According to r²SCAN, ordered ZrSi₀.₅Ge₀.₅O₄ (#51) has an enthalpy of formation of -2.90 eV/atom. At the GGA-PBEsol level, CaYSe₂ (#123) (remark: without LO-TO splitting) shows a highest phonon wavenumber at q = 0 (without LO–TO splitting) of 236 cm⁻¹. According to r2SCAN+rVV10, ScBi₂Se₄ (#166) has an enthalpy of formation of -0.82 eV/atom. According to r2SCAN+D3(BJ), C3H6N10Te3 (P1) (at 2 GPa) has a lattice parameter along the a axis of 3.889 Å, a lattice parameter b of 7.863 Å, a unit-cell parameter c of 8.789 Å, a theoretical density of 3.606 g/cm^3, an average nearest-neighbour interatomic distance of 1.354 Å and a mean first-shell distance at the Te site of 2.320 Å. At the GGA-PBEsol level, Lu₄FeMg₃ (#123) shows an elastic modulus C33 of 67.77 GPa, an elastic modulus C44 of 42.94 GPa, a Poisson's ratio ν_H in the Hill approximation of 0.262, a polycrystalline longitudinal sound velocity of 3.572 km/s, a transverse wave speed c_T in a polycrystalline solid of 2.029 km/s and a Θ_D (elastic) of 236.7 K. According to MVS, ordered CaAu₅Al₀.₅Ga₀.₅ (#115) has an optical reflectance for 589 nm light of 69.05 %, a RI at 589 nm of 1.753, an absorption index k at 589 nm of 3.883, a RI at 193 nm of 1.156 and an absorption index k at 193 nm of 1.470. According to mBEEF, CaSnS₂ (#227) has an electron effective mass of 0.39 m₀. According to GGA-PBEsol, ordered Ta₁.₅Nb₀.₅O₅ (#8) (remark: doubtful) has a hole effective mass (harmonic mean over directions) of 2.167 m₀. At the LAK level, CsPbGeO₃F (#187) shows an electron effective mass of 0.96 m₀. At the HSE06+D3 level, C20H24N4O10 (P-1) (remark: doubtful) shows an electron effective mass of 5.22 m₀. At the optPBE-vdW level, Hf₂W₇ (#164) shows an electronic DOS in a window of about ±0.2 eV centered on the Fermi energy of 0.708 states/eV per atom. According to MACE-MPA-0 (machine-learned potential), Ir₄Mn (#166) (remark: not the ground state) has a bulk modulus B_0 of 303 GPa. According to GGA-PBEsol, Cs₂MgSnSe₄ (#121) (on the lattice of Cs2MgSnTe4) has a bulk modulus B_0 of 8 GPa. At the GGA-PBEsol level, UMn₂ (#74) shows an enthalpy of formation of -0.07 eV/atom. At the MACE-MPA-0 (machine-learned potential) level, La2Pt3Ag3 (Amm2) (remark: without LO-TO splitting) shows a highest phonon wavenumber at q = 0 (without LO–TO splitting) of 138 cm⁻¹. At the GGA-PBEsol level, LaPdSi2 (Cmcm) shows a bulk modulus B_0 of 116 GPa. According to HSE06, BeMn₃Te₄ (#115) (remark: not the ground state) has a theoretical band gap of 1.47 eV. According to MS-B86bl, HfPd4Al3 (R-3m) (-2% biaxial strain in the (0001) plane) has an electronic DOS in a window of about ±0.2 eV centered on the Fermi energy of 0.502 states/eV per atom. At the DSH level, C₁₆H₆Cl₂N₄ (#14) shows a theoretical band gap of 3.34 eV. According to rVV10, tetragonal CHN (#107) (at 4 GPa) (remark: doubtful) has a hole effective mass (harmonic mean over directions) of 1.938 m₀. According to WC, Pt₅Co₂SiGe₃ (#156) has an electronic DOS in a window of about ±0.4 eV centered on the Fermi energy of 0.551 states/eV per atom. According to GGA-PBEsol, Ti₃MoAl₂ (#65) has an electronic DOS in a window of about ±0.4 eV centered on the Fermi energy of 0.626 states/eV per atom. According to TASK, Hf₄SnS₉Se (#156) has a theoretical lowest direct band-gap energy E_dir of 2.244 eV. According to HISS, Dy2CuGa (P4/mmm) (-2.25% uniaxial strain along [001], other dimensions held) (remark: not the ground state) has a theoretical band gap of 0.00 eV.